Computed values

Q: What does r2SCAN0 give for cubic Sc3Al5O12 in #230?
A: The magnetic moment is 0.0 Bohr magnetons per atom.

Q: What does DFT (r2SCAN) give for CuBeGaSe3 in I-42d?
A: The magnetic moment is 0.0 Bohr magnetons per atom.

Task: estimate the DFT (r2SCAN) result for LuPtF7 in P21/c.
Answer: magnetic moment 0.0 Bohr magnetons per atom

Q: What does r2SCAN+rVV10 give for monoclinic Li2Sn2S3 in #12?
A: The magnetic moment is 0.0 Bohr magnetons per atom.

Task: estimate the r2SCAN+rVV10 result for Ta3Te4 in P63/m.
Answer: magnetic moment 0.0 Bohr magnetons per atom

Q: What does optB86b-vdW give for BaZrN2 in P4/nmm?
A: The magnetic moment is 0.0 Bohr magnetons per atom.

Q: What does DFT (r2SCAN) give for monoclinic AgBTeS in #9?
A: The magnetic moment is 0.0 Bohr magnetons per atom.

Task: estimate the r2SCAN+rVV10 result for rhombohedral Rb4MgCl6 in #167.
Answer: magnetic moment 0.0 Bohr magnetons per atom

Task: estimate the DFT (r2SCAN) result for orthorhombic La3InTe6 in #36.
Answer: magnetic moment 0.0 Bohr magnetons per atom

Task: estimate the r2SCANh result for monoclinic Na3Bi2(BO3)3 in #14.
Answer: magnetic moment 0.0 Bohr magnetons per atom

Q: What does r2SCAN+rVV10 give for Ba3Pt4Bi4 in Imm2?
A: The magnetic moment is 0.0 Bohr magnetons per atom.

Task: estimate the HSEsol result for tetragonal Ba3Mo2O7 in #139.
Answer: magnetic moment 0.0 Bohr magnetons per atom

Task: estimate the r2SCAN+rVV10 result for monoclinic Ag3HgI3 in #12.
Answer: magnetic moment 0.0 Bohr magnetons per atom

Q: What does DFT (r2SCAN) give for hexagonal ScNbGaC in #186?
A: The magnetic moment is 0.0 Bohr magnetons per atom.

Task: estimate the DFT (r2SCAN) result for monoclinic Ag2CdSnTe3S in #8.
Answer: magnetic moment 0.0 Bohr magnetons per atom

Task: estimate the DFT (r2SCAN) result for Y2GeP in Cmcm.
Answer: magnetic moment 0.0 Bohr magnetons per atom

Q: What does DFT (r2SCAN) give for tetragonal CeTiGe in #139?
A: The magnetic moment is 1.0 Bohr magnetons per atom.

Task: estimate the r2SCAN+rVV10 result for orthorhombic PbSe in #63.
Answer: magnetic moment 0.0 Bohr magnetons per atom

Task: estimate the r2SCAN+rVV10 result for orthorhombic Y3InSe6 in #36.
Answer: magnetic moment 0.0 Bohr magnetons per atom

Q: What does DFT (r2SCAN) give for hexagonal Sc3Co2ZnIn3 in #174 (remark: the magnetic order is undecided)?
A: The magnetic moment is 0.1 Bohr magnetons per atom.

Task: estimate the r2SCAN+rVV10 result for Ca2V2O7 in P-1.
Answer: magnetic moment 0.0 Bohr magnetons per atom

Q: What does hybrid DFT (HSE06) give for orthorhombic YMoB4 in #55?
A: The magnetic moment is 0.0 Bohr magnetons per atom.

Task: estimate the DFT (r2SCAN) result for cubic Tm2Sn2O7 in #227 (remark: 4f moments left out).
Answer: magnetic moment 0.0 Bohr magnetons per atom

Task: estimate the hybrid DFT (HSE06) result for MgZn2As2 in P-3m1.
Answer: magnetic moment 0.0 Bohr magnetons per atom

Q: What does vdW-DF3-opt2 give for In2Sn in C2/m?
A: The magnetic moment is 0.0 Bohr magnetons per atom.

Task: estimate the r2SCANh result for chalcopyrite CuBSe2 in #122.
Answer: magnetic moment 0.0 Bohr magnetons per atom

Q: What does rev-vdW-DF2 give for orthorhombic Mg2AsN3 in #36?
A: The magnetic moment is 0.0 Bohr magnetons per atom.

Task: estimate the DFT (r2SCAN) result for Y6SbO12 in R-3.
Answer: magnetic moment 0.1 Bohr magnetons per atom

Task: estimate the DFT (r2SCAN) result for tetragonal Ba3In2O5Te in #123.
Answer: magnetic moment 0.0 Bohr magnetons per atom

Q: What does DFT (r2SCAN) give for orthorhombic Sr3Ni6Si2P4 in #71?
A: The magnetic moment is 0.0 Bohr magnetons per atom.

Task: estimate the DFT (r2SCAN) result for pyrite-type CdO2.
Answer: magnetic moment 0.0 Bohr magnetons per atom

Q: What does DFT (r2SCAN) give for tetragonal Mn3Pd5 in #123?
A: The magnetic moment is 0.5 Bohr magnetons per atom.